DFT results

Calculations on the band of the skeletal bend at C bonded to O and Ru (mixed with the skeletal bend at Ru bonded to two C and three O; the higher in wavenumber of 2 such; 2 modes per cell) at the reacting site after the step O-Ru(C5H5)(CO)2* + H2O → O-Ru(OH)(CO)2* + CpH (earlier: RuCpEt(CO)2 binds at O-H and loses Et as C2H6) on hydroxylated α-cristobalite SiO2(101) (single silanols, 4.9 OH/nm²) (1.6 nm² cell) with r²SCAN+rVV10 (remark: such values missed their lab check in r2SCAN+rVV10; the product may have lower forms) yield an intensity-weighted mean harmonic frequency of 554 1/cm and an ω_harm (D in place of H) of 553 1/cm.